DFT results

Formula, Case, Theory, Remark, Result
amorphous In-Ga-Zn oxide (In:Ga:Zn = 4:2:3), metal atom (of those within 4 Å) whose 1s level changes most at an O vacancy (charge +2), LAK ΔSCF on r²SCAN geometries, not checked against measurements; a learned potential made the glass; some sites include a lasting rearrangement of the glass, site-to-site variation (1σ) in the In 3d core-level shift across the 11 sites where the atom in question is In 0.23 eV
amorphous InGaZnO_x (In/Ga/Zn molar ratio 3/1/1), metal atom (of those within 4 Å) whose 1s level changes most at interstitial H (charge +1), LAK ΔSCF on r²SCAN geometries, not checked against measurements; a learned potential made the glass; some sites aren't minima in HSE06; some sites include a lasting rearrangement of the glass, site-to-site variation (1σ) in the In 3d core-level shift across the 22 sites where the atom in question is In 0.26 eV
amorphous InGaZnO_x (In/Ga/Zn molar ratio 5/1/3), nearest metal to an H on metal at an O vacancy holding two H (charge +2), LAK ΔSCF on r²SCAN geometries, not checked against measurements; a learned potential made the glass; some sites include a lasting rearrangement of the glass, site-to-site variation (1σ) in the In 3d core-level shift across the 5 sites where the atom in question is In 0.28 eV
amorphous InGaZnO_x (In/Ga/Zn molar ratio 10/1/1), metal with a share of the trapped electrons at interstitial H (charge -1; with two electrons trapped on metals), LAK ΔSCF on r²SCAN geometries, not checked against measurements; a learned potential made the glass; most sites may ionize in a larger cell; some sites aren't minima in HSE06; most sites include a lasting rearrangement of the glass; most sites are probably less stable than at charge +1, site-to-site variation (1σ) in the In 3d core-level shift across the 43 sites where the atom in question is In 0.22 eV